a-InGaZnO4 at a low density of 5.24 g/cm³, O atom (bonded to 2 Ga and 1 Zn; 3.11 Å from the defect) at an O vacancy holding one H (charge +1; as H on metal; the missing O was bonded to 1 Ga and 2 Zn; nearest metals Ga at 1.6 Å, Zn at 2.0 Å, Zn at 2.1 Å, Zn at 3.4 Å and Ga at 3.6 Å)
functional: HSE06 on r2SCAN geometries
remark: such values missed their lab check; a learned potential made the glass
¹⁷O QCC (C_Q): 4.27 MHz